First-principles data

| crystal | symmetry | functional | remark | result | lab value |
|---|---|---|---|---|---|
| Sn3Mn4Sr4Ge | #107 | DFT-PBEsol | not the ground state | Poisson's ratio (Hill average) 0.258; longitudinal speed of sound in a polycrystal 3.663 km/s; transverse speed of sound in a polycrystal 2.091 km/s; elastic Debye temperature 235.1 K | - |
| Ir2MoTa | #65 | DFT-PBEsol | - | Poisson's ratio (Hill average) 0.287; longitudinal speed of sound in a polycrystal 5.385 km/s; transverse speed of sound in a polycrystal 2.941 km/s; elastic Debye temperature 395.5 K | - |
| Cu3Ir | #47 | DFT-PBEsol | - | Poisson's ratio (Hill average) 0.362; longitudinal speed of sound in a polycrystal 4.743 km/s; transverse speed of sound in a polycrystal 2.206 km/s; elastic Debye temperature 321.4 K | - |
| AgPtMo6 | #200 | DFT-PBEsol | - | Poisson's ratio (Hill average) 0.357; longitudinal speed of sound in a polycrystal 5.644 km/s; transverse speed of sound in a polycrystal 2.658 km/s; elastic Debye temperature 358.5 K | - |
| In3Co4Ge | #47 | DFT-PBEsol | - | Poisson's ratio (Hill average) 0.313; longitudinal speed of sound in a polycrystal 4.901 km/s; transverse speed of sound in a polycrystal 2.556 km/s; elastic Debye temperature 353.4 K | - |
| ZnCaBr2 | #166 | DFT-PBEsol | doubtful: two programs disagree under PBEsol | Poisson's ratio (Hill average) 0.262 | - |
| rock-salt silver iodide | - | DFT (r2SCAN) | - | Poisson's ratio (Hill average) 0.362; longitudinal speed of sound in a polycrystal 2.843 km/s; transverse speed of sound in a polycrystal 1.321 km/s; elastic Debye temperature 144.7 K | AgI (phase not stated): longitudinal speed of sound 2.29 km/s (298 K), transverse speed of sound 0.88 km/s (298 K); AgI (zincblende, F-43m): Debye temperature 134 K; AgI (β, P63mc): Poisson's ratio 0.4 |
| Mo2TiNb | #44 | DFT-PBEsol | - | Poisson's ratio (Hill average) 0.343; longitudinal speed of sound in a polycrystal 5.896 km/s; transverse speed of sound in a polycrystal 2.883 km/s; elastic Debye temperature 383.6 K | - |
| TaRhSn | F-43m | DFT (r2SCAN) | - | Poisson's ratio (Hill average) 0.316; longitudinal speed of sound in a polycrystal 4.966 km/s; transverse speed of sound in a polycrystal 2.575 km/s; elastic Debye temperature 318.9 K | - |
| half-Heusler lithium zinc phosphide | - | DFT-PBEsol | - | Poisson's ratio (Hill average) 0.190; longitudinal speed of sound in a polycrystal 6.184 km/s; transverse speed of sound in a polycrystal 3.827 km/s; elastic Debye temperature 507.0 K | - |
| AuSr2Ge | #38 | DFT-PBEsol | - | Poisson's ratio (Hill average) 0.301; longitudinal speed of sound in a polycrystal 3.213 km/s; transverse speed of sound in a polycrystal 1.714 km/s; elastic Debye temperature 186.1 K | - |
| AlZnTi6 | #200 | DFT-PBEsol | - | Poisson's ratio (Hill average) 0.261; longitudinal speed of sound in a polycrystal 6.521 km/s; transverse speed of sound in a polycrystal 3.710 km/s; elastic Debye temperature 489.0 K | - |